C4H10N2S (space group P21/c) / r2SCAN+rVV10 / ΔEf: -0.2 eV/atom
Hf9S17 (space group P3m1) / DFT-r2SCAN / ΔEf: -1.7 eV/atom
Ca11Zn(O2)6F12 (space group P1) / DFT-r2SCAN / ΔEf: -3.1 eV/atom
Ba2CdGe2O7 (space group P-421m) / r2SCAN+rVV10 / ΔEf: -2.3 eV/atom
Pd2CdAl (space group P4/mmm) / DFT-r2SCAN / ΔEf: -0.7 eV/atom
AgScO2 (space group P63/mmc) / r2SCAN+rVV10 / ΔEf: -2.5 eV/atom
Ba3ZnO4 (space group Pnma) / DFT-r2SCAN / ΔEf: -2.4 eV/atom
Zr8C3N4 (space group C2/m) / DFT-r2SCAN / ΔEf: -1.5 eV/atom
Na2HfSe3 (space group C2/m) / r2SCAN+rVV10 / ΔEf: -1.5 eV/atom
Co2Nb4Te13 (space group C2/m) / r2SCAN+rVV10 / ΔEf: -0.4 eV/atom
Y2ZnS4 (space group Pnma) / DFT-r2SCAN / ΔEf: -2.0 eV/atom
scheelite-type BaWO4 (space group I41/a) / HSE06+D3 / ΔEf: -2.7 eV/atom; vs measured: formation enthalpy -1703 kJ/mol (298 K)
CeFe2Si2 (space group I4/mmm) / DFT-r2SCAN / ΔEf: -0.5 eV/atom
Cs3NbCl8 (space group P63mc) / r2SCAN+rVV10 / ΔEf: -2.0 eV/atom
La3TeS2 (space group P-3m1) / DFT-r2SCAN / ΔEf: -2.2 eV/atom
BaMg6Ga2 (space group P4/mmm) / DFT-r2SCAN / ΔEf: -0.2 eV/atom